At the HSE06 level, Mg2HgPb (Fm-3m, No. 225) shows a volume of 23.3 Å³ per atom.